Calculated properties

FeSnGe (space group Ima2, No. 46), opposite spins on successive (001) layers by PBE (remark: doubtful: it includes the strain energy of another functional's geometry) → energy relative to the ferromagnetic start -36.93 meV per Fe atom
Bi$_{2}$Fe$_{2}$Rb (space group I4/mmm, No. 139), opposite spins on successive (110) layers by PW91 (remark: doubtful: it includes the strain energy of another functional's geometry) → energy relative to the ferromagnetic start 166.6 meV per Fe atom